First-principles data

monoclinic HfO2, diffusion of interstitial In, path: the lowest for long-range travel within one plane, charge +3 by DFT-HSE06 (remark: a rival form or path lies close; not checked against measurements) -> lowest principal value of the saddle's elastic dipole less the ground state's orientation average (positive if it expands the crystal) 2.9 eV, middle principal value of the saddle's elastic dipole less the ground state's orientation average (positive if it expands the crystal) 9.7 eV, highest principal value of the saddle's elastic dipole less the ground state's orientation average (positive if it expands the crystal) 20.1 eV
pristine RuAl(110), Si atom (bonded to 2 N and 2 C) of intact adsorbed SiMe2(NMe2)2, surface coverage 1.00 nm⁻² by r2SCAN+rVV10 -> bond length Si-N 1.81 Å, shortest bond length Si-C 1.87 Å, longest bond length Si-C 1.88 Å, height above the adsorbate-free surface's top heavy atom 3.2 Å
amorphous SiO2 with a surface OH density of 4.1 nm⁻², band of the rock of CH3 bonded to C (mixed with the C-C stretch of CH3 bonded to C; rock of CH3 bonded to N; the lower in wavenumber of 2 such; 2 modes per cell) at the reacting site after the step O-H* + O-Hf(NEtMe)3* → (O)2Hf(NEtMe)2* + HNEtMe (earlier: Hf(NEtMe)4 binds at O-H and loses NEtMe as HNEtMe), simulation cell of 1.5 nm² by r2SCAN+rVV10 (remark: one small patch, and a learned potential made the glass; the product may have lower forms) -> share of the named motion in the band 21 %
O dangling bond (backed by one Si) near the interface of SiO2 on Si0.75Ge0.25(001) strained to Si, 5.3 Å into the amorphous SiO2 from interface 1, total charge 0, reaction: O-H + H′2 → O-H′ + HH′ by DFT-HSE06 (remark: one path at one site in one model; the reactants have a lower arrangement; this method missed its lab check) -> forward barrier 2.80 eV
W(NtBu)2(NMe2)2 adsorbed on amorphous Si3N4 with 4.3 NH2 and 4.3 NH per nm², molecular adsorbate, areal density 0.43 nm⁻² by RPBE-D3//r2SCAN+rVV10 (remark: not checked against measurements; partly dissociated, with a bond stretched by over 18%; one small patch, and a learned potential made the glass; the surface is metastable, as it has a lower form; a bond of the surface opens) -> adsorption energy (negative if bound) -1.33 eV
α-quartz GeO2, Fe-on-Ge substitution (Fe_Ge) by r2SCAN with HSE06 band edges (remark: less sure for a partly filled d or f shell; the host's gap may be too narrow; this method missed its lab check) -> transition level above valence band (+1/0) 1.67 eV, transition level below conduction band (+1/0) 3.81 eV, transition level above valence band (0/-1) 2.92 eV, transition level below conduction band (0/-1) 2.57 eV
InGaZnO4 in the amorphous phase, O atom (bonded to 1 In, 1 Ga and 1 Zn; 3.94 Å from the defect) at an O vacancy holding two H (charge 0; as two H on metals; the missing O was bonded to 2 In and 1 Ga; nearest metals In at 2.0 Å, Ga at 2.0 Å, In at 2.9 Å, Ga at 3.6 Å and Ga at 3.9 Å) by LAK on r2SCAN geometries (remark: such values missed their lab check; a learned potential made the glass; includes a lasting rearrangement of the glass) -> quadrupole coupling C_Q of ¹⁷O 4.28 MHz
free pair of neutral cobalt and rubidium atoms, lowest potential curve found, separated-atom asymptote set to zero by scalar-relativistic ωB97M-V (remark: not checked against measurements) -> interaction energy (0.6 Å apart) 906.1 eV, interaction energy (0.7 Å apart) 529.9 eV, interaction energy (0.8 Å apart) 301.2 eV, interaction energy (0.9 Å apart) 175.2 eV, interaction energy (1 Å apart) 105.7 eV, interaction energy (1.1 Å apart) 65.65 eV
Ga3Lu (#221), (110) single crystal, transport along [001], fully diffuse surface scattering (p = 0) by r2SCAN + a Boltzmann size-effect model (remark: not checked against measurements; its bulk resistivity comes from a calculation that missed its lab check) -> thin-film resistivity at 295 K (5 nm thick) 22.5 μΩ cm, thin-film resistivity at 295 K (10 nm thick) 17.5 μΩ cm, thin-film resistivity at 295 K (20 nm thick) 14.9 μΩ cm
polar orthorhombic (Pca21) ZrO2 with Y on 3.12% of the cation sites and V on 3.12% of the cation sites, zero stress, single Zr30YVO64 SQS, single domain, axis 1 ∥ long axis, axis 3 ∥ P (fluorite reference) by DFT-r2SCAN (remark: not checked against measurements) -> elastic constant C11 299 GPa, elastic constant C22 369 GPa, elastic constant C33 367 GPa, elastic constant C23 123 GPa, elastic constant C13 89 GPa, elastic constant C12 114 GPa
Y2Si2O7 glass, reaction Y-O + H2O → Y-OH + H-O of one molecule with one Y-O bond, one 2.39 Å bond, chosen for its low-lying saddle point, between the attacked Y (bonded to 8 O) and the leaving O (bonded to 1 Si and 2 Y, at 92° and 112° to the bond) by rev-vdW-DF2 on r2SCAN+rVV10 geometries (remark: the same calculation in r2SCAN+rVV10 missed its lab check on reaction energies; a learned potential made the glass; other bonds change too; the search is unsure in glasses with a metal; the molecule falls apart with no barrier) -> reaction energy (from the free gas and the empty glass, negative if favourable) -1.15 eV
cubic ZrH2, geometry optimized at the r²SCAN level by r2SCAN with spin–orbit coupling + Boltzmann transport with a constant mean free path (remark: not checked against measurements; the lattice has imaginary phonons at 295 K in one or more functionals) -> transverse orbital magnetoresistance Δρ/ρ (averaged over three axes, with field times mean free path at 100 T nm) 0.55 %, transverse orbital magnetoresistance Δρ/ρ (averaged over three axes, with field times mean free path at 1000 T nm) 31 %, longitudinal orbital magnetoresistance Δρ/ρ (averaged over three axes, with field times mean free path at 100 T nm) 0.30 %, longitudinal orbital magnetoresistance Δρ/ρ (averaged over three axes, with field times mean free path at 1000 T nm) 11 %
Mg-for-Cu substitution at the (211) twin boundary in θ-CuAl2, replacing copper 3.1 Å from the grain-boundary plane, one solute atom for every 0.74 nm² by DFT-r2SCAN (remark: not checked against measurements; a lower, rearranged form isn't counted) -> segregation energy from a substitutional site in bulk CuAl2 (negative if bound) 0.25 eV
gas-phase ion-pair formation e⁻ + GaHEt2 → GaEt2⁺ + H⁻ + e⁻ by r2SCAN-D4//ωB97X-D3(BJ) (remark: not checked against measurements) -> thermochemical threshold energy at 0 K 8.46 eV
pristine W(110), full inhibitor layer of 2,2,6,6-tetramethyl-3,5-heptanedione (enol) (bound by Hthd → C11H19O2* + ½ H2), surface cell area 1.48 nm², 1.3 molecules nm⁻² by optB88-vdW//r2SCAN+rVV10 (remark: r2SCAN+rVV10 missed its lab check on layers' densities and losses; this form may be reached only by further steps) -> mean reaction energy per molecule -3.31 eV, reaction energy of putting back the most weakly held molecule -3.38 eV
non-crystalline In–Ga–Zn oxide with [In]:[Ga]:[Zn] = 2:1:3, In atom (bonded to 5 O at 2.09 to 2.18 Å) (the lower in coupling of 2 such), pristine, quenched model 2 by r2SCAN with semicore states (remark: such values missed their lab check, which had only other elements; a learned potential made the glass) -> quadrupole coupling C_Q of ¹¹⁵In 211 MHz
amorphous In-Ga-Zn oxide (In:Ga:Zn = 4:1:1), O atom (of those within 4 Å) whose 1s level changes most at an O vacancy holding one H (charge -1; with two electrons trapped on metals) by LAK ΔSCF on r2SCAN geometries (remark: not checked against measurements; a learned potential made the glass; most sites may ionize in a larger cell; some sites aren't minima in HSE06; some sites include a lasting rearrangement of the glass; most sites are probably less stable than at charge +1) -> scatter (1σ) of the core-level O 1s binding-energy shift (over 10 sites) 0.32 eV
undercoordinated As with one dangling bond, two bonds to Ga and one to Al near the interface of Al2O3-capped, As-terminated GaAs(001), 1.0 Å into the GaAs from interface 2, the lower As-terminated (001) face of GaAs against Al2O3, total charge 0, reaction: As• + H2 → As-H + H by RPBE (remark: one path at one site in one model; the released atom ends up bonded, not free; not checked against measurements) -> forward barrier 0.38 eV
AlTi (#123), N at a vacancy trap on the Al sublattice, relative to the vacancy-free host, N adjacent to 1 Al and 4 Ti, NH3 as N source and H2 as by-product, pure Al as reservoir for the removed Al by PBEsol on rescaled r2SCAN geometries (remark: not checked against measurements; run without spin, though r2SCAN would give the crystal moments) -> solution energy (without zero-point energy) 0.95 eV, solution energy (with zero-point energy from r2SCAN) 0.54 eV
interstitial Mo in Si-rich a-SiN:H (13 at.% H), charge: +1, configurational average over supercells by DFT-r2SCAN (remark: the glass is a bond-switching model) -> net spin moment (at the start of migration) 2 μB, distance from Mo to its nearest atom (at the start of migration) 1.85 Å, strain energy of the glass (at the start of migration) 2.52 eV
0°-aligned BN/BN bilayer (bottom layer Ab, top layer Bc), compressed along the stacking direction at 8 GPa, stacking written bottom first, anions in caps by HSE06 on r2SCAN+rVV10 geometries (remark: not checked against measurements) -> mean electrostatic potential at the upper layer's atoms minus the lower's 277.2 mV
a-Al2O3 (7.2 OH/nm²), reaction [C6H5S]* + MoCl5 → Cl* + [C6H5S]MoCl4 at a full inhibitor layer of benzenethiol (bound by PhSH + OH* → C6H5S* + H2O; 2.7 per nm²), 1.11 nm² supercell, gas pressure 10 Pa by transition-state theory on rev-vdW-DF2//r2SCAN+rVV10 (remark: not checked against measurements; a higher saddle may lie on the way; a lower path may exist; from a constrained structure, not a true saddle; in the adsorbed product the ligand only bridges to the surface; one patch of a glass that a learned potential made; the slab has a lower form; the top may be a constrained point on the way into the layer; with estimated vibrations) -> log10 of the net rate per site in s⁻¹, ignoring competing reactions (250 °C) 2.8, log10 of the net rate per site in s⁻¹, ignoring competing reactions (400 °C) 2.1, log10 of the net rate per site in s⁻¹, ignoring competing reactions (550 °C) 1.6
O⁻ + ReOF3⁺ ion-pair channel of gas-phase ReO2F3 under electron impact by ωB97M-V//ωB97X-D3(BJ) (remark: not checked against measurements) -> thermochemical threshold energy at 0 K 13.68 eV
short-circuited TiC(111)/wz-Al0.67Sc0.33N(0001)/TiC(111) heterostructure with each electrode terminated by its Ti plane, t = 8 cation layers, cation-ordered alloy (minority species in zigzag chains), TiC (B1) strained to lattice-match the film, abrupt monodomain model, P directed toward this interface by r2SCAN+rVV10 (remark: not checked against measurements; the electrode is strained by up to 7.1%) -> distance from the film's outermost cations to the electrode's first plane 2.17 Å, buckling of the electrode's first plane 0.02 Å, Bader charge of the nearer half of the electrode 2.60 e/nm², mean Bader charge of the film's outermost N -2.26 e, greatest height of the film's N beyond its outermost cations -0.39 Å
Ruddlesden-Popper phase Ca2HfO4, Pbca (No. 61), (001) film strained biaxially by 0%, axes of the Ruddlesden-Popper aristotype cell, a ≤ b by DFT-PBEsol (remark: the same calculation in r2SCAN+rVV10 missed its lab check; r2SCAN+rVV10 missed a lab check of how strain shifts anatase's soft mode) -> soft-mode frequency along a 89 cm-1, soft-mode frequency along b 89 cm-1, soft-mode frequency along c 186 cm-1, soft-mode share of the ionic permittivity along a 0.12, soft-mode share of the ionic permittivity along b 0.12, soft-mode share of the ionic permittivity along c 0.29
one Li atom on free-standing pristine monolayer 1T-SnS2 by r2SCAN+rVV10 (remark: not checked against measurements) -> barrier to pass through the sheet from where it lands 3.02 eV
reaction Mo((CH3)3CN)(N(CH3)2)2* → Mo(N(CH3)2)2* + (CH3)3CN* on Si-terminated hexagonal MoSi2(10-11) by r2SCAN+rVV10//rev-vdW-DF2 (remark: the same calculation in rev-vdW-DF2 missed its lab check; the saddle has no imaginary mode on a rigid slab) -> activation barrier from the adsorbed reactant 0.51 eV
the gas-phase dissociative electron attachment e⁻ + SiF3Br → SiF3 + Br⁻ by PBE0-D3(BJ)//ωB97X-D3(BJ) (remark: not checked against measurements) -> thermochemical threshold energy at 0 K 0.90 eV
interstitial H in amorphous In-Ga-Zn oxide (In:Ga:Zn = 5:1:6), 162-atom sample no. 5 by DD-PBE0 (remark: a learned potential made the glass; not checked against measurements) -> transition level below conduction band (+1/-1, between each charge's most stable site, counting only the hydride at -1) -0.51 eV, transition level below conduction band (+1/-1, between each charge's most stable site) -0.27 eV
3C-SiC (F-43m) with In on 6.25% of the Si sites (3.0×10²¹ cm⁻³), periodic array of neutral dopants, at the undoped r2SCAN lattice, no spin-orbit coupling by DFT-r2SCAN (remark: not checked against measurements; one dopant per cell can't show mixed charge states) -> number of free holes per dopant 1
hydrolytic cleavage of the silicon–oxygen bond of the SiO2 model compound SiF3-OSi(OH)F2 by H2O in an aqueous medium, associative mechanism, in pure water, 3 extra water molecules treated explicitly by PBE0-D3(BJ)/SMD//B3LYP-D4 (remark: this method missed its lab check) -> Gibbs energy barrier at 25 °C (largest rise from the reactants or any minimum reached first) 27.6 kJ/mol, log10 of the Eyring rate per bond in s⁻¹ (25 °C, in pure water) 8.0
baddeleyite (ZrO2), O interstitial (O_i), charge +2, C1 symmetry, local vibrational mode: the only one by PBEsol at r2SCAN's lattice (remark: its lab check passed, but had no case like this; may lie within the host's longitudinal optical band) -> harmonic wavenumber 818 cm-1